PET-OMAD-S (machine-learned potential) gives CaMg3 [Fm-3m] a bulk modulus of 30 GPa.
hybrid DFT (HSE06) gives MgZnY4O8 [F-43m] a bulk modulus of 128 GPa.